Calculated properties

GaAl2AsSb2 (Cm), (010) surface, 8.5 Å film / WC (remark: doubtful: it includes the strain energy of another functional's geometry) / surface formation energy: 0.63 J m-2
ScNiCuSn (No. 216) / r2SCAN / calculated band gap: 0.00 eV
CoNiCu₂ (No. 160) / PBEsol / average DOS within approximately ±0.4 eV of the Fermi level: 0.873 states/eV per atom / spin polarisation of the electronic states near the Fermi level: -57.00 % / largest atomic spin magnetic moment: 1.645 μ_B
SrHF (P4/nmm), (100) surface, 14.3 Å film / LDA (remark: doubtful: it includes the strain energy of another functional's geometry) / surface formation energy: 0.62 J m-2
In₂GeSiO₇ (No. 8), substitutional Ti on the In site, 1 of 6 replaced / r2SCAN+rVV10 (remark: doubtful: it includes the strain energy of another functional's geometry) / substitution energy E_sub: -3.01 eV
rhombohedral bismuth selenide / HSE06+D3(BJ) / calculated largest E_g near the Fermi energy: 0.837 eV / calculated HOMO-LUMO gap: 0.837 eV; vs observed: band gap = 0.27 eV (tetradymite, 298 K)
La₂AuCu₄Si₃ (No. 21), substitutional In on the Si site (4-fold site), 1 of 9 replaced / PET-OMAD-S (machine-learned potential) / substitution energy E_sub: 0.18 eV
KLi₂LuSb₂ (No. 164), (11-20) slab, thickness t = 4.6 Å / rMS-RPBEl / ionization energy: 3.55 eV
InAl₅ (No. 123), (110) slab, thickness t = 8.3 Å / r2SCAN+rVV10 / calculated band gap: 0.00 eV
strontium pyrotantalate (No. 12), (110) slab, thickness t = 5.6 Å / HSE06 / electron affinity (EA): 2.14 eV
ilmenite-type magnesium metastannate / HSE06 / calculated band gap: 4.57 eV; vs observed: MgSnO3 (phase not stated): optical gap = 3.38 eV (film, direct allowed, spray-deposited from 1:1 Mg:Sn solution, annealed at 500 C, Tauc plot)
SrIr₂In₂ (No. 129), (100) slab, thickness t = 4.5 Å / r2SCAN+rVV10 / calculated band gap: 0.00 eV
Rb₂CuAuCl₂Br₄ (No. 139), (100) slab, thickness t = 11.1 Å / r2SCAN / calculated band gap: 0.47 eV
BeZn3SeTe3 (Cm) / SevenNet-l3i5 (machine-learned potential) / G_VRH: 20.78 GPa / aggregate Young's modulus Y (VRH): 54.37 GPa / Hill-averaged Poisson ratio: 0.308 / aggregate compressional wave velocity V_P: 3.792 km/s / polycrystalline transverse sound velocity: 1.996 km/s / Debye temperature from elastic wave velocities: 222.8 K
Ir2NiGe4 (C2/m) / MACE-MPA-0 (machine-learned potential) / G_VRH: 43.26 GPa / aggregate Young's modulus Y (VRH): 113.5 GPa / Hill-averaged Poisson ratio: 0.312 / aggregate compressional wave velocity V_P: 3.930 km/s / polycrystalline transverse sound velocity: 2.054 km/s / Debye temperature from elastic wave velocities: 266.2 K
TaRuCoGa (No. 216), neutral Ru-on-Co antisite defect, cell size N_atoms = 32 / PBEsol+DMFT / largest long-lived d-shell local moment in the paramagnetic state: 0.708 μ_B / largest instantaneous d-shell magnetic moment: 1.511 μ_B
Ba₄SnPbBi₅ (No. 6) / LDA / mean atomic volume: 36.2 Å³ per atom
LaNb₂Al₄ (No. 139) / r2SCAN+SOC / formation energy per atom: -0.40 eV/atom
ilmenite-type magnesium titanate, substitutional Cu on the Ti site, 1 of 14 replaced / PBEsol / substitution energy E_sub: 9.86 eV
SrCoZnP (No. 129), (101) slab, thickness t = 7.0 Å / r2SCAN / surface formation energy: 0.71 J m-2
AgCuSn (F-43m), (110) surface, 10.7 Å film / PBEsol / surface formation energy: 0.97 J m-2
IrRh₂In₃ (No. 65) / r2SCAN / a-axis lattice constant: 4.422 Å / lattice parameter b: 13.25 Å / c-axis length: 6.780 Å / density ρ: 12.42 g/cm3 / ⟨d_NN⟩: 2.777 Å / min. internuclear distance: 2.768 Å
ruthenium diboride, (100) thin film, t ≈ 10 Å, outermost Ru atoms replaced with Ir / r2SCAN+rVV10 / E_vac − E_F: 5.34 eV
TaW3Se5Te3 (P3m1), Cl substituting for Se (site 1 of 5), 1 in 15 / rev-vdW-DF2 (remark: doubtful: it includes the strain energy of another functional's geometry) / substitution energy E_sub: 0.72 eV